DFT results

With HSE06, we obtain for a neutral vacant oxygen site (site 3 of 3) in BaPtAs2O8 in C2/m (supercell of 36 atoms) a mean radial displacement of the defect's first coordination shell (positive outward) of -0.445 angstrom and a maximum host-atom displacement of 0.827 angstrom.
Calculations on a neutral vacant antimony site in Ti6CSb2 in P-62m (supercell of 27 atoms) with r²SCAN yield a mean radial displacement of the defect's first coordination shell (positive outward) of -0.007 angstrom and a maximum host-atom displacement of 0.148 angstrom.
Calculations on a neutral beryllium-on-magnesium antisite defect in MgBeZn2O4 in I-42m (supercell of 40 atoms) with r²SCAN yield a mean radial displacement of the defect's first coordination shell (positive outward) of -0.239 angstrom and a maximum host-atom displacement of 0.239 angstrom.
Calculations on a neutral vacant sulfur site (site 2 of 5) in ordered GaSe0.375S0.625 in P3m1 (supercell of 48 atoms) with HSE06+D3 yield a mean radial displacement of the defect's first coordination shell (positive outward) of -0.268 angstrom and a maximum host-atom displacement of 0.268 angstrom.
With HSE06, we obtain for a neutral vacant sulfur site (site 1 of 4) in Sn3PtS6Te2 in Cm (supercell of 24 atoms) a mean radial displacement of the defect's first coordination shell (positive outward) of 0.070 angstrom and a maximum host-atom displacement of 0.687 angstrom.
With r²SCAN, we obtain for a neutral aluminum-on-tantalum antisite defect in HfTaAl4 in F-43m (supercell of 24 atoms) a mean radial displacement of the defect's first coordination shell (positive outward) of 0.018 angstrom and a maximum host-atom displacement of 0.022 angstrom.
With r²SCAN, we obtain for a neutral vacant lanthanum site in KLaGeS4 in P2_1 (supercell of 28 atoms) a mean radial displacement of the defect's first coordination shell (positive outward) of -0.027 angstrom and a maximum host-atom displacement of 1.612 angstrom.
With GGA-PBEsol, we obtain for a neutral carbon-on-gold antisite defect in KAuC2 in P4/mmm (supercell of 32 atoms) a mean radial displacement of the defect's first coordination shell (positive outward) of -0.624 angstrom and a maximum host-atom displacement of 0.916 angstrom.
Calculations on a neutral Co vacancy (site 2 of 3) in Ru2RhCo3Al6 in Pm (36-atom cell) with r²SCAN yield a mean radial displacement of the defect's first coordination shell (positive outward) of -0.001 angstrom and a maximum host-atom displacement of 0.041 angstrom.
Calculations on a neutral vacant tellurium site (site 4 of 8) in ordered Hg0.625Zn0.375Te in P1 (supercell of 32 atoms) with r²SCAN yield a mean radial displacement of the defect's first coordination shell (positive outward) of -0.295 angstrom and a maximum host-atom displacement of 2.463 angstrom.
Calculations on a neutral vacant nitrogen site (next to 3 Al and 2 Sc) in ScAl2N3 in P-6m2 (supercell of 48 atoms) with r²SCAN yield a mean radial displacement of the defect's first coordination shell (positive outward) of 0.013 angstrom and a maximum host-atom displacement of 0.080 angstrom.
Calculations on a neutral vacant phosphorus site in MgGeP2 in P-4m2 (supercell of 32 atoms) with r²SCAN yield a mean radial displacement of the defect's first coordination shell (positive outward) of -0.189 angstrom and a maximum host-atom displacement of 0.261 angstrom.
With r²SCAN, we obtain for a neutral Ag-on-Sc antisite in Cs2ScAgF6 in Fm-3m (40-atom cell) a mean radial displacement of the defect's first coordination shell (positive outward) of 0.255 angstrom and a maximum host-atom displacement of 0.255 angstrom.
With HSE06, we obtain for a neutral vacant selenium site (site 2 of 4) in KLaSiSe4 in P2_1 (supercell of 28 atoms) a mean radial displacement of the defect's first coordination shell (positive outward) of -0.363 angstrom and a maximum host-atom displacement of 0.445 angstrom.
With r²SCAN, we obtain for a neutral gold-on-copper antisite defect in Mg3Y3AuCu2 in P31m (supercell of 27 atoms) a mean radial displacement of the defect's first coordination shell (positive outward) of 0.021 angstrom and a maximum host-atom displacement of 0.027 angstrom.
Calculations on a neutral vacant gold site (site 2 of 2) in TaAu4 in C2/m (supercell of 30 atoms) with r²SCAN yield a mean radial displacement of the defect's first coordination shell (positive outward) of -0.071 angstrom and a maximum host-atom displacement of 0.307 angstrom.
With r²SCAN, we obtain for a neutral Ge vacancy (5-fold site) in LaAu2Ge2 in P4/nmm (30-atom cell) a mean radial displacement of the defect's first coordination shell (positive outward) of -0.383 angstrom and a maximum host-atom displacement of 2.317 angstrom.
With r²SCAN, we obtain for a neutral vacant nitrogen site (site 2 of 3) in B6N3P2As in P3m1 (supercell of 48 atoms) (remark: doubtful: the cell, or its vacuum, may be too small for this result) a mean radial displacement of the defect's first coordination shell (positive outward) of 0.515 angstrom and a maximum host-atom displacement of 0.658 angstrom.
Calculations on a neutral vacant indium site (site 2 of 4) in In4N3P in P3m1 (supercell of 32 atoms) with r²SCAN (remark: doubtful: the result may have an error that comes from the set-up or the analysis) yield a mean radial displacement of the defect's first coordination shell (positive outward) of 0.191 angstrom.
With r²SCAN, we obtain for a neutral vacant zirconium site in Sc3ZrSn2 in P-4m2 (supercell of 24 atoms) a mean radial displacement of the defect's first coordination shell (positive outward) of -0.063 angstrom and a maximum host-atom displacement of 0.297 angstrom.
Calculations on a neutral vacant copper site in RbCu2Br3 in Cmcm (supercell of 24 atoms) with r²SCAN yield a mean radial displacement of the defect's first coordination shell (positive outward) of 0.002 angstrom and a maximum host-atom displacement of 0.274 angstrom.
Calculations on a neutral vanadium-on-iron antisite defect in VFe4Au in F-43m (supercell of 24 atoms) with GGA-PBEsol (remark: doubtful) yield a mean radial displacement of the defect's first coordination shell (positive outward) of -0.006 angstrom and a maximum host-atom displacement of 0.059 angstrom.
Calculations on a neutral germanium-on-platinum antisite defect in Ca2Pt2Ge in Fdd2 (supercell of 30 atoms) with r²SCAN yield a mean radial displacement of the defect's first coordination shell (positive outward) of 0.018 angstrom and a maximum host-atom displacement of 0.154 angstrom.
Calculations on a neutral Ca vacancy in Ca2Pt3AlGe4 in P-4m2 (30-atom cell) with r²SCAN yield a mean radial displacement of the defect's first coordination shell (positive outward) of -0.016 angstrom and a maximum host-atom displacement of 0.100 angstrom.